Simulation summary

hafnium zirconium nitride (HfZr2N3) [P-3m1, trigonal]
functional: GGA-PBE
remark: doubtful: it includes the strain energy of another functional's geometry
formation energy per atom: -1.81 eV atom⁻¹

Pt2GeSi [P21/m]
functional: GGA-PBE
formation energy per atom: -0.56 eV atom⁻¹